{"compound": "*Al(CH₃CH(CH₂)CH₃)2 + *CuI → *Al(CH₃CH(CH₂)CH₃)2I + *Cu over θ-CuAl₂(001) (Al-terminated)", "method": "harmonic transition-state theory on RPBE//rev-vdW-DF2", "remark": "the barrier may be too low, as DFT didn't follow the whole path", "log10 of the site-normalized forward rate constant in s⁻¹ at unit coverages, 200 °C": -0.2, "log10 of the site-normalized forward rate constant in s⁻¹ at unit coverages, 300 °C": 1.8, "log10 of the site-normalized forward rate constant in s⁻¹ at unit coverages, 400 °C": 3.2}
{"compound": "OH-terminated α-cristobalite SiO₂(101) (4.9 single Si-OH per nm²) after uptake of 2.5 HCl per nm²", "system": "reaction HCl(g) → HCl(surface, split or whole), periodic surface cell, 1.63 nm² in area", "method": "r2SCAN+rVV10", "remark": "not checked against measurements", "avg. reaction energy, zero to current coverage [eV]": -0.53, "interval-averaged reaction energy (coverage from 1.2/nm² to the current coverage) [eV]": -0.53}
{"compound": "gaseous Fe(C2H4)(CO)3⁺", "system": "quartet, cation of: tricarbonyl(ethylene)iron", "method": "r2SCAN-D4//ωB97X-D3(BJ)", "remark": "a ground state's spin is unsure", "Eel(doublet) − Eel(quartet) [eV]": -0.33}
{"compound": "nitrogen substituting for oxygen in amorphous indium gallium zinc oxide (In:Ga:Zn = 4:2:3)", "system": "½N₂ and ½O₂ reservoirs, electron chemical potential at the CBM, O site with Ga/Zn/In bonds of 1.80/1.89/2.14 Å in the defect-free cell", "method": "HISS", "remark": "a learned potential made the glass; not checked against measurements, and a related check on crystals missed; one site in one model", "formation energy in charge state +1 [eV]": 6.46, "formation energy in charge state -1 [eV]": 3.75}
{"compound": "antipolar o-ZrO₂ (Pbca) doped with 12.5 cat.% Al and with F on 6.25% of the anion sites", "system": "cell and ions relaxed to zero stress, single Zr₂₈Al₄O₆₀F₄ SQS cell", "method": "r2SCAN+rVV10", "effective coordination number of F": 1.9, "average bond distance of F to its bonded neighbors [Å]": 2.113}
{"compound": "gaseous MoI5", "system": "name: molybdenum pentaiodide", "method": "CCSD(T)//ωB97X-D3(BJ)", "remark": "not checked against measurements", "vertical IE [eV]": 7.99, "adiabatic electron affinity Eea [eV]": 4.07}
{"compound": "nickel", "space_group": "Fm3̄m", "system": "point defect Clᵢ, FM, lowest-energy site, Cl coordinated by 6 Ni", "method": "RPBE", "Cl vibrational energy ħω (lowest of three modes, frozen host lattice) [meV]": 44, "second-lowest of the three local vibrational mode energies of Cl (host atoms fixed) [meV]": 44, "ħω_max of the three Cl modes (fixed host) [meV]": 44}
{"compound": "beta-Ga2O3", "space_group": "C2/m", "system": "interstitial Cr", "method": "DD-RSH-CAM", "remark": "a lower state may be missing; less sure for a partly filled d or f shell; a charge may not be stable; the host's gap may be too wide; this method missed its lab check", "transition level ε(2+/+) measured from the VBM [eV]": 5.17, "transition level ε(2+/+) measured down from the CBM [eV]": 0.58, "transition level ε(+/0) measured from the VBM [eV]": 5.27, "transition level ε(+/0) measured down from the CBM [eV]": 0.48}